Computed values

Compound & Functional & Transition-state Ru–F bond length for the bond being broken [Å] & TS imaginary mode frequency with a frozen slab (absolute value) [1/cm] & Q_ads^TS (Bader, net) [e] & ΔZPE‡ (forward) [eV] \\
\hline
elementary step RuOF3* + * → RuOF2* + F* on Ru(0001) & rev-vdW-DF2 & 2.12 & 75 & -1.43 & -0.03 \\